Simulation summary

[AM05] TaCoMo (P3m1) (remark: doubtful: it includes the strain energy of another functional's geometry): formation energy = 0.20 eV atom⁻¹
[PBEsol] CsAg3O2 (P-3m1), -1.6% biaxial strain in the (0001) plane: energy relative to the unstrained structure = 2.370 meV atom⁻¹, direction-averaged in-plane stress σip (positive for tension) = -0.909 GPa
[PBE] GaInAs₂ (No. 31), lattice parameters set to InGaP₂ values: theoretical minimum direct energy gap = 0.541 eV [experiment: Ga0.5In0.5As (alloy, F-43m): band gap 0.72 eV (polycrystal, 300 K, direct, n = 5e16 to 2.5e18 cm-3, photoconductivity)]
[PBEsol] Si2CGe (Cm) (remark: doubtful): lattice parameter a = 18.53 Å, unit-cell edge length b = 3.402 Å
[PBEsol] Sb₂GaP₃ (No. 44), lattice parameters set to In₂GaP₃ values: mean nearest-neighbour distance = 2.433 Å, average distance from the Sb site to its 4 nearest neighbors = 2.637 Å
[r2SCAN+rVV10] FeCaSi₂O₆ (No. 15), -2.25% strain applied along the [001] axis (remark: doubtful: the cells may be in different spin or electronic states, so their differences needn't come from the stated change): theoretical electronic band gap = 0.66 eV
[LDA] HfTiGe₂Si₂ (No. 5) (remark: doubtful: it includes the strain energy of another functional's geometry): formation energy = -0.55 eV atom⁻¹
[vdW-DF] Ti2NbN3 (Pmmm), +0.75% shear strain between [001] and [010]: theoretical electronic band gap = 0.00 eV